First-principles data

B2 PdBe (Pm-3m), spin-orbit: if heavy by r2SCAN → logarithmic mean energy of the phonons that couple 15.6 meV, London penetration depth without defects in r2SCAN, with any correction for spin-orbit coupling 33 nm, coherence length without defects in r2SCAN, with any correction for spin-orbit coupling 942 nm, spread of the superconducting gap over the Fermi surface in r2SCAN, with any correction for spin-orbit coupling 75 %, product of λ and the phonons' mean square energy in r2SCAN, with any correction for spin-orbit coupling 373 meV²
monoclinic YSc<sub>2</sub>Zr<sub>2</sub>N<sub>5</sub> (C2/m, monoclinic), spin-orbit: if heavy by r2SCAN → logarithmic mean energy of the phonons that couple 41.0 meV, London penetration depth without defects in r2SCAN, with any correction for spin-orbit coupling 43 nm, coherence length without defects in r2SCAN, with any correction for spin-orbit coupling 1296 nm, product of λ and the phonons' mean square energy in r2SCAN, with any correction for spin-orbit coupling 870 meV²
tetragonal ZrNb<sub>2</sub>C<sub>3</sub> (I4/mmm, tetragonal) by PBEsol → logarithmic mean energy of the phonons that couple 28.9 meV, London penetration depth without defects 42 nm, coherence length without defects 62 nm, spread of the superconducting gap over the Fermi surface 48 %, product of λ and the phonons' mean square energy 1258 meV²
rhombohedral TiVC<sub>2</sub> (R-3m, rhombohedral) by PBEsol → logarithmic mean energy of the phonons that couple 40.8 meV, London penetration depth without defects 50 nm, coherence length without defects 169 nm, spread of the superconducting gap over the Fermi surface 66 %, product of λ and the phonons' mean square energy 1254 meV²
trigonal Ti<sub>2</sub>NbC<sub>3</sub> (P-3m1, trigonal) by r2SCAN → logarithmic mean energy of the phonons that couple 39.1 meV, London penetration depth without defects in r2SCAN 47 nm, coherence length without defects in r2SCAN 209 nm, spread of the superconducting gap over the Fermi surface in r2SCAN 35 %, product of λ and the phonons' mean square energy in r2SCAN 1260 meV²
ReB2-type RuB<sub>2</sub>, spin-orbit: if heavy by r2SCAN → logarithmic mean energy of the phonons that couple 30.0 meV, London penetration depth without defects in r2SCAN, with any correction for spin-orbit coupling 67 nm, coherence length without defects in r2SCAN, with any correction for spin-orbit coupling 69 nm, spread of the superconducting gap over the Fermi surface in r2SCAN, with any correction for spin-orbit coupling 84 %, product of λ and the phonons' mean square energy in r2SCAN, with any correction for spin-orbit coupling 988 meV²
rhombohedral MgAl<sub>3</sub> (R-3m, rhombohedral), spin-orbit: if heavy by r2SCAN → logarithmic mean energy of the phonons that couple 24.1 meV, London penetration depth without defects in r2SCAN, with any correction for spin-orbit coupling 24 nm, coherence length without defects in r2SCAN, with any correction for spin-orbit coupling 1921 nm, product of λ and the phonons' mean square energy in r2SCAN, with any correction for spin-orbit coupling 316 meV²
tetragonal ZrNbCN (P4/nmm, tetragonal) by PBEsol → logarithmic mean energy of the phonons that couple 27.4 meV, London penetration depth without defects 39 nm, coherence length without defects 30 nm, spread of the superconducting gap over the Fermi surface 27 %, product of λ and the phonons' mean square energy 1449 meV²
VSi2 (Fddd), spin-orbit: if heavy by r2SCAN → logarithmic mean energy of the phonons that couple 33.7 meV, product of λ and the phonons' mean square energy in r2SCAN, with any correction for spin-orbit coupling 366 meV²
PaSn4 (P4/mmm) by PBEsol → logarithmic mean energy of the phonons that couple 10.8 meV, product of λ and the phonons' mean square energy 50 meV²
monoclinic InGaPb<sub>2</sub> (P2/c, monoclinic) by PBEsol → logarithmic mean energy of the phonons that couple 5.1 meV, London penetration depth without defects 50 nm, coherence length without defects 93 nm, spread of the superconducting gap over the Fermi surface 21 %, product of λ and the phonons' mean square energy 66 meV²
trigonal Li<sub>3</sub>MgB<sub>6</sub>C<sub>6</sub> (P-31m, trigonal), spin-orbit: if heavy by r2SCAN → logarithmic mean energy of the phonons that couple 64.8 meV, London penetration depth without defects in r2SCAN, with any correction for spin-orbit coupling 81 nm, coherence length without defects in r2SCAN, with any correction for spin-orbit coupling 8 nm, spread of the superconducting gap over the Fermi surface in r2SCAN, with any correction for spin-orbit coupling 128 %, product of λ and the phonons' mean square energy in r2SCAN, with any correction for spin-orbit coupling 5841 meV²
trigonal Sc<sub>3</sub>MgZr<sub>4</sub>Tc<sub>16</sub> (P3m1, trigonal), spin-orbit: if heavy by r2SCAN → logarithmic mean energy of the phonons that couple 14.8 meV, London penetration depth without defects in r2SCAN, with any correction for spin-orbit coupling 93 nm, coherence length without defects in r2SCAN, with any correction for spin-orbit coupling 7 nm, spread of the superconducting gap over the Fermi surface in r2SCAN, with any correction for spin-orbit coupling 24 %, product of λ and the phonons' mean square energy in r2SCAN, with any correction for spin-orbit coupling 438 meV²
hexagonal TiAlB<sub>4</sub> (P6/mmm, hexagonal) by r2SCAN → logarithmic mean energy of the phonons that couple 51.3 meV, product of λ and the phonons' mean square energy in r2SCAN 1200 meV²
tetragonal YB<sub>2</sub>C<sub>2</sub> (P4/mbm, tetragonal), spin-orbit: if heavy by r2SCAN → logarithmic mean energy of the phonons that couple 39.0 meV, London penetration depth without defects in r2SCAN, with any correction for spin-orbit coupling 46 nm, coherence length without defects in r2SCAN, with any correction for spin-orbit coupling 269 nm, spread of the superconducting gap over the Fermi surface in r2SCAN, with any correction for spin-orbit coupling 32 %, product of λ and the phonons' mean square energy in r2SCAN, with any correction for spin-orbit coupling 1462 meV²
V3CoBe3B2 (P-62m), spin-orbit: if heavy by r2SCAN → logarithmic mean energy of the phonons that couple 30.9 meV, London penetration depth without defects in r2SCAN, with any correction for spin-orbit coupling 85 nm, coherence length without defects in r2SCAN, with any correction for spin-orbit coupling 27 nm, spread of the superconducting gap over the Fermi surface in r2SCAN, with any correction for spin-orbit coupling 68 %, product of λ and the phonons' mean square energy in r2SCAN, with any correction for spin-orbit coupling 888 meV²